DFT results

ZrRuSi (zirconium ruthenium silicide) (space group P-62m, #189), at 12 GPa
functional: r2SCAN meta-GGA
remark: doubtful
electronic DOS in a window of about ±0.2 eV centered on the Fermi energy: 0.392 states/eV per atom

AuSb3 (space group P4/mmm)
functional: DFT (PBE)
remark: doubtful
electronic DOS in a window of about ±0.2 eV centered on the Fermi energy: 0.466 states/eV per atom
average band velocity magnitude at E_F: 10.24 10⁵ m/s

Nb2CSi (space group Pmc21, #26)
functional: RPBE
electronic DOS in a window of about ±0.2 eV centered on the Fermi energy: 0.384 states/eV per atom

intermetallic NaZn2Al2 (space group I4/mmm, #139)
functional: DFT (PBEsol)
electronic DOS in a window of about ±0.2 eV centered on the Fermi energy: 0.371 states/eV per atom

InBiS2 (indium bismuth sulfide) (space group P-6m2, #187)
functional: DFT-LDA
electronic DOS in a window of about ±0.2 eV centered on the Fermi energy: 0.230 states/eV per atom
average band velocity magnitude at E_F: 3.969 10⁵ m/s

intermetallic Be2Sc (space group Fd-3m, #227), at 9 GPa
functional: LAK
remark: doubtful
electronic DOS in a window of about ±0.2 eV centered on the Fermi energy: 0.365 states/eV per atom

V2CN (space group P4/mmm, #123), -0.8% biaxial strain in the (110) plane
functional: DFT (PBE)
electronic DOS in a window of about ±0.2 eV centered on the Fermi energy: 0.659 states/eV per atom
average band velocity magnitude at E_F: 4.523 10⁵ m/s
strain energy E_s: 2.563 meV/atom
avg. in-plane stress (+ = tension): -6.030 GPa

tetragonal TiH2, +0.8% biaxial strain in the (001) plane
functional: r2SCAN meta-GGA
electronic DOS in a window of about ±0.2 eV centered on the Fermi energy: 0.290 states/eV per atom
average band velocity magnitude at E_F: 3.091 10⁵ m/s
strain energy E_s: 0.422 meV/atom
avg. in-plane stress (+ = tension): 1.727 GPa

α-Cr
functional: WC+SOC
electronic DOS in a window of about ±0.2 eV centered on the Fermi energy: 0.680 states/eV per atom
average band velocity magnitude at E_F: 5.384 10⁵ m/s

Ti2YScO6 (space group P3m1), at 1.5 GPa
functional: SCAN
electronic DOS in a window of about ±0.2 eV centered on the Fermi energy: 0.365 states/eV per atom
spin polarization P close to the Fermi level: 100 %
maximum local spin moment: 0.953 Bohr magnetons

intermetallic NiW (space group P4/mmm, #123), +3.6% shear strain between [100] and [001]
functional: AM05
electronic DOS in a window of about ±0.2 eV centered on the Fermi energy: 0.906 states/eV per atom
strain energy E_s: 9.364 meV/atom
shear stress σ_s: 6.429 GPa

intermetallic BiPd (space group Pm-3m, #221)
functional: DFT (PBE)
electronic DOS in a window of about ±0.2 eV centered on the Fermi energy: 0.404 states/eV per atom
average band velocity magnitude at E_F: 9.932 10⁵ m/s
ΔE (vs. Cmc21 phase): 58.26 meV/atom